First-principles data

| compound | symmetry | system | theory | result | measured |
|---|---|---|---|---|---|
| Cu3TeS2 | No. 44 | spin-orbit: if heavy | Eliashberg theory (on r2SCAN's linear response, with PBEsol's spin-orbit correction) | isotropic Migdal–Eliashberg critical temperature 2.3 K; T_c (anisotropic Eliashberg, r2SCAN, any SOC correction included) 2.4 K; electron-phonon mass enhancement parameter λ 0.67; logarithmic average phonon frequency ω_log in r2SCAN, including any spin-orbit correction 10.0 meV; Sommerfeld coefficient γ (r2SCAN, SOC-corrected where applicable) 18.90 mJ/(mol K²); intrinsic London penetration depth from r²SCAN, with any correction for spin-orbit coupling 57 nm | - |
| rocksalt niobium carbide | - | spin-orbit: if heavy | isotropic Eliashberg theory in r2SCAN | isotropic Migdal–Eliashberg critical temperature 16.3 K | superconducting temperature 11 K |